tetragonal lanthanum vanadate (I41/amd), neutral O-site vacancy (v_O) by r²SCAN => change in net magnetic moment per vacancy 0.00 μ_B
MoSc3O6 (Ia-3), neutral Mo-site vacancy (VMo) by r²SCAN+U => change in net magnetic moment per vacancy 0.00 μ_B
SrV2O9P2 (Pnma), neutral vanadium-site vacancy (v_V) by r²SCAN+U => change in net magnetic moment per vacancy -5 μ_B
Sn7PbSr8K8HCl38F (P1), neutral Sn-site vacancy (VSn) by r²SCAN+rVV10 => change in net magnetic moment per vacancy 0.00 μ_B
KSr3Ir2Ta2O12 (P42/n), neutral O vacancy by r²SCAN => change in net magnetic moment per vacancy 0.05 μ_B
WTeO6 (R-3), neutral O-site vacancy (VO) by r²SCAN+U => change in net magnetic moment per vacancy 0.00 μ_B
Bi4Y2O8Te (I4/mmm), neutral Bi-site vacancy (VBi) by r²SCAN+rVV10 => change in net magnetic moment per vacancy 0.00 μ_B
Ga2CuRh3 (P-3m1), neutral Ga-site vacancy (VGa) by r²SCAN => change in net magnetic moment per vacancy 0.00 μ_B
Ni17Ti6Ge4Si3 (I4mm), neutral Ni-site vacancy (VNi) by r²SCAN => change in net magnetic moment per vacancy 0.00 μ_B
Zr5Hf3O15 (P1), neutral Zr-site vacancy (VZr) by r²SCAN => change in net magnetic moment per vacancy 0.00 μ_B
Zn2As2O7 (C2/c), neutral O vacancy by r²SCAN => change in net magnetic moment per vacancy 0.00 μ_B
Ta2HfScBa4O12 (R-3m), neutral O-site vacancy (VO) by r²SCAN => change in net magnetic moment per vacancy 0.00 μ_B